C2H5 adsorbed on hydroxylated α-Al2O3(0001), with 15.3 bridging OH per nm², coverage 0.73 per nm², intact
functional: r2SCAN+rVV10
substrate deformation energy E_def,sub: 0.01 eV
energy cost of distorting the adsorbate from its free geometry to its adsorbed geometry: 0.00 eV
interaction energy between the distorted adsorbate and distorted surface: -0.31 eV
non-local dispersion part of the adsorption energy: -0.15 eV

SiH3Cl adsorbed on α-cristobalite SiO2(101) with 4.9 single silanols per nm², coverage 0.61 per nm², intact
functional: r2SCAN+rVV10
substrate deformation energy E_def,sub: 0.08 eV
energy cost of distorting the adsorbate from its free geometry to its adsorbed geometry: 0.02 eV
interaction energy between the distorted adsorbate and distorted surface: -0.48 eV
non-local dispersion part of the adsorption energy: -0.16 eV
ΔZPE of adsorption: 0.04 eV
highest harmonic ν̃ of the adsorbate: 2299 cm^-1

NbCl5 adsorbed on amorphous HfO2 with 6.7 OH per nm², coverage 0.84 per nm², intact
functional: r2SCAN+rVV10
remark: one small patch, and a learned potential made the glass; a bond of the surface opens
substrate deformation energy E_def,sub: 2.29 eV
energy cost of distorting the adsorbate from its free geometry to its adsorbed geometry: 1.57 eV
interaction energy between the distorted adsorbate and distorted surface: -6.24 eV
non-local dispersion part of the adsorption energy: -0.38 eV
ΔZPE of adsorption: 0.02 eV
highest harmonic ν̃ of the adsorbate: 388 cm^-1

CH4 adsorbed on Si(100)-(2×1), with one H on each dimer atom, coverage 0.85 per nm², intact
functional: r2SCAN+rVV10
substrate deformation energy E_def,sub: 0.00 eV
energy cost of distorting the adsorbate from its free geometry to its adsorbed geometry: 0.00 eV
interaction energy between the distorted adsorbate and distorted surface: -0.12 eV
non-local dispersion part of the adsorption energy: -0.09 eV
ΔZPE of adsorption: 0.03 eV
highest harmonic ν̃ of the adsorbate: 3146 cm^-1

NF3 on an initially clean (110) surface of NiAl, 1.08 intact molecules per nm²
functional: r2SCAN+rVV10
remark: at best metastable, as a reacted form is lower in r2SCAN+rVV10
substrate deformation energy E_def,sub: 0.00 eV
energy cost of distorting the adsorbate from its free geometry to its adsorbed geometry: 0.00 eV
interaction energy between the distorted adsorbate and distorted surface: -0.17 eV
non-local dispersion part of the adsorption energy: -0.13 eV
ΔZPE of adsorption: 0.01 eV
highest harmonic ν̃ of the adsorbate: 1036 cm^-1

MeSH adsorbed on TiN(111), with a full layer of NH in the places of the next N, 1.08 intact molecules per nm²
functional: r2SCAN+rVV10
remark: an idealized termination
substrate deformation energy E_def,sub: 0.03 eV
energy cost of distorting the adsorbate from its free geometry to its adsorbed geometry: 0.00 eV
interaction energy between the distorted adsorbate and distorted surface: -0.37 eV
non-local dispersion part of the adsorption energy: -0.21 eV
ΔZPE of adsorption: 0.03 eV
highest harmonic ν̃ of the adsorbate: 3133 cm^-1

Ti(OiPr)4 adsorbed on bare Cu(111), 0.67 intact molecules per nm²
functional: r2SCAN+rVV10
substrate deformation energy E_def,sub: 0.13 eV
energy cost of distorting the adsorbate from its free geometry to its adsorbed geometry: 0.19 eV
interaction energy between the distorted adsorbate and distorted surface: -2.18 eV
non-local dispersion part of the adsorption energy: -1.13 eV

CF3COOH on an initially clean (010) face of NiSi, orthorhombic Pnma cell, shortest axis b, 0.89 intact molecules per nm²
functional: r2SCAN+rVV10
remark: the thin slab distorts; the surface is metastable, as it has a lower form; at best metastable, as a reacted form is lower in r2SCAN+rVV10
substrate deformation energy E_def,sub: 0.26 eV
energy cost of distorting the adsorbate from its free geometry to its adsorbed geometry: 3.06 eV
interaction energy between the distorted adsorbate and distorted surface: -5.68 eV
non-local dispersion part of the adsorption energy: -0.38 eV

Cr(CO)6 adsorbed on hydroxylated anatase TiO2(001), with 4.7 terminal OH per nm², coverage 0.78 per nm², intact
functional: r2SCAN+rVV10
remark: the real surface's reconstruction is left out
substrate deformation energy E_def,sub: 0.01 eV
energy cost of distorting the adsorbate from its free geometry to its adsorbed geometry: 0.01 eV
interaction energy between the distorted adsorbate and distorted surface: -0.57 eV
non-local dispersion part of the adsorption energy: -0.37 eV

CO2 adsorbed on bare W(110), coverage 0.88 per nm², intact
functional: r2SCAN+rVV10
remark: at best metastable, as a reacted form is lower in r2SCAN+rVV10
substrate deformation energy E_def,sub: 0.41 eV
energy cost of distorting the adsorbate from its free geometry to its adsorbed geometry: 4.59 eV
interaction energy between the distorted adsorbate and distorted surface: -6.86 eV
non-local dispersion part of the adsorption energy: -0.29 eV
ΔZPE of adsorption: -0.02 eV
highest harmonic ν̃ of the adsorbate: 1239 cm^-1